First-principles data

At the PET-OMAD-S (machine-learned potential) level, MgCd6S7 (R3m) (remark: without LO-TO splitting) shows a highest phonon wavenumber at q = 0 (without LO–TO splitting) of 361 1/cm. According to PET-OMat-S (machine-learned potential), Ag$_2$InBi$_3$ (Amm2, #38) (remark: doubtful: it relaxed to a cell whose proportions differ from the given one's by over 8%; without LO-TO splitting) has a highest phonon wavenumber at q = 0 (without LO–TO splitting) of 130 1/cm. According to PBEsol, Mg$_2$YTaO$_6$ (R3, #146) (remark: without LO-TO splitting) has a highest phonon wavenumber at q = 0 (without LO–TO splitting) of 750 1/cm. At the SevenNet-l3i5 (machine-learned potential) level, FeRu$_2$Rh (I$\bar{4}$m2, #119) (remark: not the ground state; without LO-TO splitting) shows a highest phonon wavenumber at q = 0 (without LO–TO splitting) of 222 1/cm. At the SevenNet-l3i5 (machine-learned potential) level, Nb$_2$Fe$_3$Ni$_4$ (C2/m, #12) (remark: without LO-TO splitting) shows a highest phonon wavenumber at q = 0 (without LO–TO splitting) of 253 1/cm. At the PET-OMat-S (machine-learned potential) level, CoAuIn (Imma, #74) (remark: without LO-TO splitting) shows a highest phonon wavenumber at q = 0 (without LO–TO splitting) of 245 1/cm. At the PBEsol level, N-niobia (C2/m, #12) (+3% (100) biaxial strain, out-of-plane dimension fixed) (remark: without LO-TO splitting) shows a highest phonon wavenumber at q = 0 (without LO–TO splitting) of 950 1/cm. Experiment gives unstrained Nb2O5 (H, P2/m) a highest zone-centre phonon of 995 cm⁻¹ (298 K). According to SevenNet-l3i5 (machine-learned potential), BaSr3Pb4Bi4S2 (Amm2) (remark: without LO-TO splitting) has a highest phonon wavenumber at q = 0 (without LO–TO splitting) of 241 1/cm. According to PET-MAD-S 1.6 (machine-learned potential), CaYAg2Ga4 (Amm2) (remark: without LO-TO splitting) has a highest phonon wavenumber at q = 0 (without LO–TO splitting) of 222 1/cm. At the PBEsol level, V$_5$MnNi$_4$ (P4/mmm, #123) (remark: without LO-TO splitting) shows a highest phonon wavenumber at q = 0 (without LO–TO splitting) of 330 1/cm. According to MACE-MPA-0 (machine-learned potential), IrRh$_2$Fe$_3$Pd$_2$ (Fmmm, #69) (remark: without LO-TO splitting) has a highest phonon wavenumber at q = 0 (without LO–TO splitting) of 235 1/cm. At the LDA level, Ca2CdO2I2 (C2/m) (remark: without LO-TO splitting) shows a highest phonon wavenumber at q = 0 (without LO–TO splitting) of 534 1/cm. According to PET-OMat-S (machine-learned potential), LaIr2GaSi (I4mm) (remark: without LO-TO splitting) has a highest phonon wavenumber at q = 0 (without LO–TO splitting) of 365 1/cm. At the GFN1-xTB (tight binding) level, Al$_6$PAs$_5$ (R3, #146) (remark: without LO-TO splitting) shows a highest phonon wavenumber at q = 0 (without LO–TO splitting) of 397 1/cm. At the PBEsol level, Ag$_2$CuAl (P4/mmm, #123) (remark: without LO-TO splitting) shows a highest phonon wavenumber at q = 0 (without LO–TO splitting) of 256 1/cm. According to PET-OMat-S (machine-learned potential), TiCoAgAl (I$\bar{4}$m2, #119) (remark: without LO-TO splitting) has a highest phonon wavenumber at q = 0 (without LO–TO splitting) of 344 1/cm. According to PET-OMat-S (machine-learned potential), Sn$_2$CuIn$_2$ (C2/m, #12) (remark: without LO-TO splitting) has a highest phonon wavenumber at q = 0 (without LO–TO splitting) of 152 1/cm. At the MACE-MPA-0 (machine-learned potential) level, Ag$_3$Cu (Pmmn, #59) (remark: without LO-TO splitting) shows a highest phonon wavenumber at q = 0 (without LO–TO splitting) of 163 1/cm. According to LDA, Ru$_2$RhAl (P4/mmm, #123) (remark: without LO-TO splitting) has a highest phonon wavenumber at q = 0 (without LO–TO splitting) of 313 1/cm. According to PET-MAD-S 1.6 (machine-learned potential), Sc2BiSe (Pmmn) (remark: without LO-TO splitting) has a highest phonon wavenumber at q = 0 (without LO–TO splitting) of 240 1/cm. According to PET-MAD-S 1.6 (machine-learned potential), Ba2IrCuGa4 (Amm2) (remark: without LO-TO splitting) has a highest phonon wavenumber at q = 0 (without LO–TO splitting) of 208 1/cm. At the SOGGA level, ordered Ba$_2$Sr$_{0.5}$Ca$_{0.5}$NBi (Cmmm, #65) (remark: without LO-TO splitting) shows a highest phonon wavenumber at q = 0 (without LO–TO splitting) of 323 1/cm. At the PBEsol level, MgCdHg2S4 (Pmm2) (remark: without LO-TO splitting) shows a highest phonon wavenumber at q = 0 (without LO–TO splitting) of 343 1/cm. According to MACE-MPA-0 (machine-learned potential), Ta$_3$Au$_2$ (I4/mmm, #139) (remark: without LO-TO splitting) has a highest phonon wavenumber at q = 0 (without LO–TO splitting) of 139 1/cm.